First-principles data

* protonolysis reaction In(NH2)F2(g) + NH3(g) → In(NH2)2F(g) + HF(g): ωB97X-D3(BJ) In-N bond length in the first product (bond formed by the reaction) 2.00 Å, Mayer bond order between the newly bonded In and N atoms in the first product 1.11, q_Hirshfeld(In) in product 1 0.77 e, H-F distance (new bond, second product) 0.93 Å, MBO of the newly formed H–F bond in product 2 0.97
* vapor-phase conversion of In(CH3)3 to In(N(CH3)2)(CH3)2 by protonolysis with HN(CH3)2 (byproduct CH4): ωB97X-D3(BJ) In-N bond length in the first product (bond formed by the reaction) 2.02 Å, Mayer bond order between the newly bonded In and N atoms in the first product 0.99, q_Hirshfeld(In) in product 1 0.60 e, H-C distance (new bond, second product) 1.10 Å, MBO of the newly formed H–C bond in product 2 1.00
* TS2 (InF2(H2O)-NHIn(OH)2(H2O) + HCl, In–N cleavage, InN cluster model, aq.), 3 further explicit waters, etchant at 1 mol/L, its parts already together, a path on which the metal first binds the new group; at this point: In-N breaks and H transfer: B3LYP-D4/C-PCM In–N distance to the leaving group 2.995 Å, magnitude of the imaginary wavenumber 158 cm-1